Calculated properties

- dissociation of adsorbed AlH₃I into adsorbed AlH₃ and I on Cu(111): r2SCAN+rVV10//rev-vdW-DF2 (remark: the same calculation in rev-vdW-DF2 missed its lab check; a bond is so stretched that an adsorbate may be little more than its pieces) ETS − EIS, with the adsorbed reactant as initial state 0.14 eV
- cerium-doped Hf₀.₂₅Zr₀.₇₅O₂ in the polar Pca2_1 phase, Ce on 6.25% of cation sites, stress-free cell, one SQS of composition Zr₂₃Hf₇Ce₂O₆₄, uniform +P to -P reversal, polar ↔ spacer layers: HSE06 on r2SCAN+rVV10 geometries (remark: not checked against measurements; the band's highest image may be no saddle; may be too low, as this method's own top may lie elsewhere; another path to the same state is lower) ferroelectric switching energy barrier 33.1 meV per formula unit
- Si vacancy near the interface of coherently strained Si₀.₇₅Ge₀.₂₅ on a Si(001) substrate, d = 3.4 Å from interface 1 into Si₀.₇₅Ge₀.₂₅, NN: 4 Si: HSE06 (remark: one site in one model; one charge is only metastable; this method missed its lab check) optical (vertical) defect level for charge +2 → +1, referenced to the valence band edge of Si₀.₇₅Ge₀.₂₅ -0.10 eV, E(q = +1, geometry of q = +2) − E(q = +1, relaxed geometry) 0.15 eV, configuration coordinate displacement ΔQ for the +2/+1 transition 3.5 amu^½ Å
- an isolated pair of neutral Be and Mn atoms, lowest electronic state found, head-on collision, by centre-of-mass energy: scalar-relativistic Hartree-Fock (remark: not checked against measurements) closest-approach distance at 1 eV 2.134 Å, closest-approach distance at 3 eV 1.773 Å, closest-approach distance at 10 eV 1.268 Å, closest-approach distance at 30 eV 0.929 Å, closest-approach distance at 100 eV 0.673 Å, closest-approach distance at 300 eV 0.4657 Å
- an extra Rh atom in amorphous HfO2, charge +3, Fermi level at mid-gap, mean over cells' lowest sites: PBEsol on r2SCAN geometries (remark: not checked against measurements; a learned potential made the glass; the glass settled further in some cells) solution energy relative to bulk Rh 3.30 eV, solution energy referenced to the isolated Rh atom -3.37 eV
- gas-phase dissociative electron attachment e⁻ + SbH2Et → SbHEt + H⁻: ωB97M-V//ωB97X-D3(BJ) (remark: not checked against measurements) thermochemical threshold at 0 K 2.04 eV
- Cu2O(100) with 5.6 bridging OH per nm² (a model of copper's native oxide), reaction O-H* + MoCl5 → O-MoCl4* + HCl at a full inhibitor layer of acetylacetone (enol) (bound by Hacac + OH* → C5H7O2* + H2O; 2.8 per nm²), less one molecule per cell,, 1.43 nm² cell, gas at 10 Pa: transition-state theory on r2SCAN+rVV10 (remark: not checked against measurements; an unconfirmed saddle; with estimated vibrations) Arrhenius activation energy of the reaction from the adsorbed state at 400 °C 0.97 eV, log10(A / s⁻¹) for the reaction from the adsorbed state at 400 °C 13.2, lg(k/s⁻¹) for the reaction starting from the adsorbed state, 400 °C 5.9, log10 of the reaction probability at 400 °C 0.0
- Al-doped polar orthorhombic ZrO₂ (Pca2₁) with Al on 6.25% of cation sites, compensating vacancies on 1.56% of O sites, and the dopants filling adjacent cation planes normal to b in turn, unstrained Zr₃₀Al₂O₆₃ supercell: r²SCAN mean static dielectric constant at fixed strain 27.7, long-axis (a) static dielectric constant, strain-clamped 20.5, static dielectric constant along b at fixed strain 29.0, static dielectric constant along the polar c axis at fixed strain 33.8
- hydroxylated α-cristobalite SiO₂(101) with 4.9 single silanols per nm², reaction O-SiHCl2* + NH3 → O-SiHCl(NH2)* + HCl (co-reactant's ligand exchange; following O-H* + SiHCl3 → O-SiHCl2* + HCl; the grafted Si is bonded to one O of the surface), 1.63 nm² surface cell: ωB97M-V//r2SCAN+rVV10 with a CCSD(T) cluster correction (remark: r2SCAN+rVV10 missed its lab check on barriers) activation barrier relative to the adsorbed state 0.51 eV, relative energy of the transition state (zero = separated reactants) -0.11 eV, reverse barrier (from the adsorbed state) 0.27 eV, effective energy barrier including the desorption step (largest climb from any state to any later state) 0.79 eV
- reactant-side complex (gas-phase ligand exchange, AlCl₃ + SiH(CH₃)₃ → AlHCl₂ + SiCl(CH₃)₃), calculated as a singlet: ωB97X-D3(BJ) Al-Cl bond length (bond that breaks during the reaction) 2.10 Å, Mayer bond index of the Al-Cl bond that the reaction cleaves 1.14, Si-H bond length (bond that breaks during the reaction) 1.54 Å, Mayer bond index of the Si-H bond that the reaction cleaves 0.62, distance between the Al and H atoms that become bonded in the reaction 1.77 Å, Mayer bond order for the aluminum–hydrogen bond established in the course of the reaction 0.31
- IrAl (Pm-3m), (210) surface, outer planes as cut: Ir/Al/Ir/Al at depths of 0.0/0.7/1.3/2.0 Å: r2SCAN+rVV10//rev-vdW-DF2 (remark: not checked against measurements) workfunction 4.66 eV
- Al(CH3)3 adsorbed on Mo(321): rev-vdW-DF2 (remark: some starts fell apart, so it may be short-lived) d(Al_ads–Mo_surf), shortest 2.75 Å, d(C_ads–Mo_surf), shortest 2.26 Å, longest aluminum-carbon bond length in the adsorbate 2.27 Å